First-principles data

1. Cs2K2ZnSb2 in No. 166, Ge_Sb center, 1 in every 8 substituted: GGA-PBEsol substitution energy 1.8 eV
2. Nb2MoNi in P4/mmm, Ta substituting for Nb, 1 in 16: r2SCAN+SOC (remark: doubtful: it includes the strain energy of another functional's geometry) substitution energy -0.3 eV
3. MgHfAs2 in No. 160, Se_As center (site 1 of 2), 1 in every 32 substituted: r2SCAN+D3(BJ) substitution energy -0.8 eV
4. CuBS2 in I-42d, Ga substituting for B, 1 in 10: HSE (remark: doubtful: it includes the strain energy of another functional's geometry) substitution energy -0.6 eV
5. D019 WCo3 in P63/mmc, Sr substituting for W, 1 in 6: DFT-LDA (remark: doubtful: it includes the strain energy of another functional's geometry) substitution energy 4.4 eV
6. 1T-tin(IV) selenide, Be_Sn center, 1 in every 9 substituted: HSE06+D3(BJ) (remark: doubtful: it includes the strain energy of another functional's geometry) substitution energy 2.6 eV
7. TlCuMnSe2 in No. 119, In_Mn center, 1 in every 5 substituted: HSE (remark: not the ground state; doubtful: it includes the strain energy of another functional's geometry) substitution energy 1.9 eV
8. IrO2 (iridium dioxide) in No. 205, P_O center, 1 in every 16 substituted: vdW-DF-C09 (remark: doubtful: it includes the strain energy of another functional's geometry) substitution energy 2.4 eV
9. Ti2V3C4 in No. 12, W_V center (5-fold site), 1 in every 9 substituted: HSE substitution energy 1.1 eV
10. SrPO3F (strontium monofluorophosphate) in No. 14, S_F center, 1 in every 4 substituted: r2SCAN+D4 substitution energy 5.5 eV
11. Cu2ZnGeTe4 in No. 82, Ga_Zn center, 1 in every 4 substituted: HSE (remark: doubtful: it includes the strain energy of another functional's geometry) substitution energy 0.8 eV
12. Ni5B3 in No. 69, Au_Ni center (4-fold site), 1 in every 20 substituted: PET-OMat-S (machine-learned potential) substitution energy 2.8 eV
13. Lu2ZnO4 in C2/m, Mg substituting for Lu (site 2 of 2), 1 in 8: r²SCAN (remark: doubtful: it includes the strain energy of another functional's geometry) substitution energy 5.1 eV
14. MgZn5SeTe5 in No. 156, Au_Mg center, 1 in every 4 substituted: OFR2 (remark: doubtful: it includes the strain energy of another functional's geometry) substitution energy 3.1 eV
15. Zr5C4N in No. 12, O_C center (site 2 of 2), 1 in every 12 substituted: HSE substitution energy -4.1 eV
16. LaCoNiAs2 in No. 67, Si_As center (4-fold site), 1 in every 12 substituted: DFT-LDA (remark: doubtful: it includes the strain energy of another functional's geometry) substitution energy 0.1 eV
17. NbAu2 in No. 63, Cu_Au center, 1 in every 24 substituted: vdW-DF (remark: doubtful: it includes the strain energy of another functional's geometry) substitution energy 0.3 eV
18. alpha-TiAu, Li_Ti center, 1 in every 16 substituted: HSE (remark: doubtful: it includes the strain energy of another functional's geometry) substitution energy 1.6 eV
19. 2H-NbSe2 in P63/mmc, Ga substituting for Nb, 1 in 8: r2SCAN+rVV10 substitution energy 2.5 eV
20. Nb3Mo in Fm-3m, Mn substituting for Mo, 1 in 8: HSE substitution energy 2.0 eV
21. Sc3Ru2Co in C2/m, Fe substituting for Ru, 1 in 8: MACE-MPA-0 (machine-learned potential) substitution energy 1.0 eV
22. CaAg2O4 in No. 88, Cu_Ag center, 1 in every 8 substituted: GGA-PBEsol substitution energy -1.0 eV
23. chalcopyrite zinc germanium diarsenide, Ag_Ge center, 1 in every 8 substituted: HSE (remark: doubtful: it includes the strain energy of another functional's geometry) substitution energy 2.6 eV
24. V2P (divanadium phosphide) in No. 62, Hf_V center (13-fold site), 1 in every 16 substituted: r2SCAN+SOC (remark: doubtful: it includes the strain energy of another functional's geometry) substitution energy -0.5 eV
25. Ta2WMoSe8 in No. 156, P_Se center (site 1 of 8), 1 in every 24 substituted: SevenNet-0 (machine-learned potential) (remark: doubtful: it includes the strain energy of another functional's geometry) substitution energy 0.4 eV
26. Sc2TiB6 in No. 162, Lu_Sc center, 1 in every 12 substituted: PET-MAD-S 1.6 (machine-learned potential) substitution energy 0.6 eV
27. Co8Si in No. 139, Zn_Co center (next to 11 Co and 1 Si), 1 in every 24 substituted: GGA-PBEsol substitution energy 0.3 eV
28. YPt2B in P3212, Co substituting for Pt, 1 in 18: r²SCAN substitution energy 1.9 eV
29. Rh3Si in No. 140, Al_Si center, 1 in every 8 substituted: GGA-PBEsol substitution energy 0.5 eV
30. Ca2Pt3Cu in No. 166, Li_Cu center, 1 in every 4 substituted: r2SCAN+rVV10 substitution energy -0.2 eV
31. Ir2Si in No. 62, Ge_Si center, 1 in every 8 substituted: OFR2 (remark: doubtful: it includes the strain energy of another functional's geometry) substitution energy 1.1 eV
32. Ta2Co in I4/mcm, Nb substituting for Ta, 1 in 16: r²SCAN substitution energy 0.1 eV